Computed values

Formula	Case	Functional	Remark	Defect segregation energy with respect to bulk Al3Sc (negative = bound) [eV]
diffusion of the pair of substitutional Ti and a vacancy on Al sites along the Σ5 (310)[001] symmetric tilt grain boundary in L12 Al3Sc	-	RPBE	not checked against measurements; not relaxed in its magnetic state	-2.13
diffusion of the interstitial H along the coincidence interface of Al3Sc(111) with N-terminated TiN(111)	surface cell ratio 1:4, misorientation 0°, ε1 = -3.4% and ε2 = -3.4% in TiN	PBEsol	the same calculation in r2SCAN missed its lab check; an idealized interface	-0.77
diffusion of the pair of substitutional Mo and a vacancy on Al sites along the coincidence interface of Al3Sc(111) with O-terminated α-quartz SiO2(0001)	surface cell ratio 3:4, misorientation 30°, ε1 = 1.7% and ε2 = 1.7% in SiO2	PBEsol	the same calculation in r2SCAN missed its lab check; an idealized interface; a lower structure may exist	-2.01
diffusion of the pair of substitutional S and a vacancy on Al sites along the coincidence interface of Al3Sc(111) with Si-terminated 3C-SiC(111)	surface cell ratio 4:13, misorientation 13.9°, ε1 = 4.1% and ε2 = 4.1% in SiC	PBEsol	the same calculation in r2SCAN missed its lab check; an idealized interface	-1.75